Calculated properties

- Rb<sub>5</sub>TlC<sub>2</sub>O<sub>6</sub>F<sub>2</sub> in No. 6: SevenNet-0 (machine-learned potential) average volume per atom 20 Å³ per atom
- NiGa<sub>2</sub>Se<sub>4</sub> in No. 82: PET-OMat-S (machine-learned potential) bulk modulus K 33 GPa
- Sc3GaO in Pm-3m: PET-OMAD-S (machine-learned potential) polycrystalline P-wave velocity 6.444 km/s, transverse acoustic velocity v<sub>T</sub> in polycrystalline form 3.714 km/s, Debye temperature (elastic) 488.4 K
- orthorhombic ordered CdS0.25Se0.25Te0.5 in Amm2, #38: DFT-HSE06 computed bandgap energy 1.3 eV
- Sc<sub>2</sub>CuAg in No. 123: DFT-PBEsol average volume per atom 18 Å³ per atom
- Pb2HgSnS4 in Pmm2: rev-vdW-DF2 DOS within ~0.2 eV of E<sub>F</sub> 0.128 states/eV per atom
- CaMg<sub>5</sub>P<sub>4</sub> in No. 164, ε<sub>biax</sub> = +2.4% in the (0001) plane: DFT-PBEsol (remark: without LO-TO splitting) highest phonon wavenumber at q = 0 (without LO–TO splitting) 340 cm⁻¹
- Mn<sub>10</sub>PbSi in No. 12: DFT-r2SCAN average Mn-site bond length (12 nearest neighbors) 2.794 Å
- YGa4AlN6 in P3m1: r2SCAN+D3(BJ) enthalpy of formation -0.9 eV per atom
- Sr<sub>2</sub>HfS<sub>4</sub> in No. 139: DFT-HSE06 computed bandgap energy 1.4 eV
- Pd<sub>4</sub>Mg<sub>3</sub>Al in No. 139: PET-OMat-S (machine-learned potential) Voigt–Reuss–Hill shear modulus 27.97 GPa, Young's modulus E in the Hill approximation 77.08 GPa, C<sub>11</sub> 157.7 GPa, C<sub>12</sub> 57.20 GPa, C<sub>13</sub> 100.8 GPa, C<sub>33</sub> 113.1 GPa
- WVGe in No. 129: DFT-PBEsol DOS within ~0.4 eV of E<sub>F</sub> 0.758 states/eV per atom, maximum zone-centre vibrational frequency of the computational cell 340.3 cm⁻¹
- WMoO6 in R3m: mBEEF effective mass of electrons 0.96 mₑ
- Sr2TeBr2 in R-3m, +2.25% uniaxial strain along [0001], other dimensions held: HSE06+D3 computed bandgap energy 3.7 eV
- CaZnW<sub>2</sub>O<sub>8</sub> in No. 82: r2SCAN-L (remark: doubtful) harmonic average of the effective mass of holes over crystal directions 2.135 mₑ
- MnIrRhSn in No. 47, at the lattice parameters of MnCoIrSn: DFT-r2SCAN (remark: doubtful: it relaxed to a cell whose proportions differ from the given one's by over 8%) DOS within ~0.2 eV of E<sub>F</sub> 0.289 states/eV per atom, average v<sub>F</sub> 4.109 10⁵ m/s, degree of spin polarisation around E<sub>F</sub> 32.11 %, max. atomic spin moment m<sub>s</sub> 4.054 μB
- IBr (iodine(I) bromide) in No. 14, external pressure of 3 GPa: DFT (LDA) average volume per atom 29 Å³ per atom
- MgCd<sub>4</sub>Se<sub>2</sub>Te<sub>3</sub> in No. 160: DFT-r2SCAN (remark: without LO-TO splitting) highest phonon wavenumber at q = 0 (without LO–TO splitting) 273 cm⁻¹
- Ti<sub>2</sub>TaMo<sub>3</sub> in No. 65: PET-OMAD-S (machine-learned potential) average volume per atom 16 Å³ per atom
- Ta2MoW3 in Cmmm: r2SCAN+D3(BJ)-ATM DOS within ~0.2 eV of E<sub>F</sub> 0.485 states/eV per atom
- TaW<sub>4</sub> in No. 166: EAM (force field) average volume per atom 16 Å³ per atom
- CuInSiS<sub>4</sub> in No. 82: DFT-r2SCAN lowest zone-center optical phonon frequency (negative if imaginary) 84.51 cm⁻¹, one-third of the trace of the high-frequency dielectric tensor 6.219, static refractive index n(0) averaged over directions 2.494
- CaPtZnAl<sub>2</sub> in No. 107: DFT-PBEsol bulk modulus K 82 GPa
- TiNiGa in No. 189: HSE03 DOS within ~0.2 eV of E<sub>F</sub> 0.407 states/eV per atom
- Ba4SbICl4 in Cm: DFT-PBEsol Voigt–Reuss–Hill shear modulus 8.93 GPa, Young's modulus E in the Hill approximation 24.01 GPa, maximum zone-centre vibrational frequency of the computational cell 187.6 cm⁻¹, Voigt-Reuss-Hill Poisson ratio ν<sub>VRH</sub> 0.344, polycrystalline P-wave velocity 2.986 km/s, transverse acoustic velocity v<sub>T</sub> in polycrystalline form 1.456 km/s
- AuS<sub>2</sub> in No. 205: LAK DOS within ~0.4 eV of E<sub>F</sub> 0.414 states/eV per atom
- FePd<sub>5</sub> in No. 189: N12 enthalpy of formation 0.0 eV per atom
- Ba<sub>4</sub>Tl<sub>3</sub>InBi<sub>3</sub>As in No. 8: DFT-r2SCAN polycrystalline P-wave velocity 2.654 km/s, transverse acoustic velocity v<sub>T</sub> in polycrystalline form 1.489 km/s, Debye temperature (elastic) 145.7 K
- LiIn<sub>4</sub>F<sub>5</sub> in No. 87: SevenNet-0+D3(BJ) (machine-learned potential) enthalpy of formation -1.9 eV per atom
- SnPbSeTe in Pmc21: rVV10 computed E<sub>g</sub> (direct) 0.455 eV
- Sr2CuO3 in Immm, +1% biaxial strain in the (010) plane: DFT-r2SCAN DOS within ~0.2 eV of E<sub>F</sub> 0.118 states/eV per atom, elastic strain energy 1.801 meV atom⁻¹, ⟨σ<sub>∥</sub>⟩ (tension positive) 1.960 GPa
- Al<sub>4</sub>GeAs<sub>2</sub>Se in No. 121: DFT-HSE06 (remark: doubtful: two programs disagree under PBEsol) average volume per atom 23 Å³ per atom